compound	symmetry	system	functional	electron affinity χ [eV]
RbSbTe2	R3m	(11-20) surface, 4.4 Å film	HISS	2.2
tetragonal Ti2FePtSb2(110) surface	I-42d, No. 122	t_film = 4.3 Å	HISS	3.7
Ge2Si5	C2/m	(100) surface, 15.7 Å film, hydrogen-capped	MVS	3.7
orthorhombic RbVO3 (rubidium metavanadate)	Pbcm, No. 57	(010) facet, t_film = 5.7 Å	mBEEF	3.3
tetragonal NaMg2AlSe4(100) surface	I-42m, No. 121	t_film = 6.3 Å	SOGGA	3.7
monoclinic ordered Mg0.5Cd0.5S(010) surface	Cm, No. 8	t_film = 8.1 Å	DFT (r2SCAN)	3.6
laurionite-type HPbOI(010) surface	-	t_film = 8.3 Å	sX-LDA	2.5
Ge3SeTe2	P3m1	(11-20) surface, 6.1 Å film	DFT (LDA)	4.6